[ωB97M-V/C-PCM//B3LYP-D4] reaction HF + SiH(GeH3)2(SiH3) → SiHF(GeH3)(SiH3) + GeH4 in aqueous solution, 1 mol dm⁻³ in pure water, undissociated forms, no explicit solvent (remark: checked against only a few measurements): reaction Gibbs energy Δ_rG at 25 °C = -80.3 kJ mol⁻¹
[HSE06+D3(BJ)] O vacancy near the interface of amorphous HfO2 on single-layer WSe2, interface 2, depth 5.0 Å into a-HfO2, 3 hafnium neighbors (remark: one site in one model; one charge is only metastable; the defect moves or rebonds away from this site; a lower structure may be missing; this method missed its lab check; includes rebonding): vertical level above valence band of monolayer WSe2 (charge +1 to +2) = 0.44 eV, total mass-weighted displacement, +2/+1 = 13.1 amu^½ Å
[r2SCAN+rVV10] (0001)-oriented wurtzite Ga0.67Sc0.33N between shorted (111)-oriented platinum electrodes, 8-cation-layer monodomain film, zigzag-chain ordering of the minority cation, abrupt interfaces, face-centered cubic platinum strained to match (remark: this method missed its lab check; includes any change in the interface's bonding): change in electron barrier height on polarisation reversal (pointing away from the electrode minus towards it) = -0.27 eV, switching-induced shift of the electron injection barrier, extrapolated to a thick film (P away from minus toward the electrode) = -0.27 eV, effective screening length of the metal–ferroelectric interface = -0.010 Å
[HSE06 on r2SCAN geometries] amorphous InGaZnO4 cooled from the melt at 270 K/ps, O atom (bonded to 1 In, 1 Ga and 1 Zn; to 1 Ga and 2 Zn without the defect; 2.88 Å from the defect) at interstitial H (charge -1; as H on metal; nearest metals Zn at 1.6 Å, In at 1.8 Å, Zn at 3.0 Å, Ga at 3.2 Å and In at 3.3 Å) (remark: such values missed their lab check; a learned potential made the glass; usually not the lowest form at this charge; includes a lasting rearrangement of the glass; the sign means little, as η is near 1): ¹⁷O C_Q = -4.18 MHz
[harmonic transition-state theory on optB88-vdW//rev-vdW-DF2] surface reaction CH3CH(CH2)NC(CH3)NCH(CH3)CH3_ads → CH3CH(CH3)NC(CH3)N_ads + CH3CHCH2_ads at the Al/Ni-terminated (110) surface of NiAl (remark: the same calculation in rev-vdW-DF2 missed its lab check on barriers): log10 k_f(200 °C) in s⁻¹ = 6.2, log10 k_f(300 °C) in s⁻¹ = 7.5, log10 k_f(400 °C) in s⁻¹ = 8.4, log10 of the reverse reaction rate per site in s⁻¹ at unit coverages and 300 °C = 3.4
[r2SCAN on r2SCAN+rVV10 geometries] bare (0001)-oriented ruthenium surface, surface Ru atom (bonded to 9 Ru, and to O of the adsorbate; level with the adsorbate-free surface's top heavy atom; one of 3 alike) beside intact adsorbed Si(OEt)4, surface coverage 0.99 nm⁻²: initial-state Bader charge of Ru (no core hole) = 0.06 e, Bader atomic charge q(Ru) in the core-hole final state, hole charge counted = -0.21 e
[r2SCAN + Kubo-Greenwood on PBEsol geometries] Al3Sc [Pm-3m], randomly placed interstitial H atoms, 12.0 per 100 lattice sites, begun on the site that a DFT search chose, atoms at rest, averaged over directions (remark: not checked against measurements; the interstitials may not be on their most stable site; another site could change it twofold or more): ρ_res = 22.2 μΩ-cm, ρ_res/c (c = defect concentration) = 1.8 μΩ cm per % of sites
[HSE06 on r2SCAN+rVV10 geometries] Hf0.5Zr0.5O2 in space group Pca2₁ (No. 29), (111) epitaxial film, biaxial strain of +3%, alloy modelled by one Hf16Zr16O64 SQS, spatially uniform switching by oxygen transit through the metal planes, via Pbcm (remark: not checked against measurements): energy barrier for polarization reversal = 207.8 meV per formula unit